Compound; System; Theory; Remark; Change in energy once the other metal atoms can change sites [eV]
fivefold site of GaF₃(011̄2); vacancy left by removing a top Ga atom (originally bonded to 5 F) and 3 F, 2.01 nm² cell; rev-vdW-DF2//r²SCAN+rVV10; not checked against measurements; -0.34
(100) crystal face of the δ form of ZnCl₂; vacancy left by removing a top Zn atom (originally bonded to 4 Cl) and 2 Cl, 1.82 nm² cell; RPBE//r²SCAN+rVV10; not checked against measurements; -0.49